DFT (PBEsol) gives CoMn<sub>2</sub>O<sub>6</sub>Ti (R3) a magnetic moment of 0.42 μ_B/atom.
DFT (LDA) predicts that I<sub>6</sub>NaTa (C2/m) (remark: doubtful: it includes the strain energy of another functional's geometry) has an enthalpy of formation of -1.05 eV/atom.
PET-OMat-S (machine-learned potential) predicts that IrPd<sub>3</sub>Si<sub>4</sub>Zr<sub>2</sub> (P-4m2) has a min. optical phonon freq. at Γ (imag. as negative) of 64.00 cm⁻¹.
DFT (PBEsol) predicts that H4Pb2CuO4Br2 (P4mm) (remark: doubtful: the gap is so narrow that the bands may be inverted) has an electron effective mass m* of 0.78 mₑ.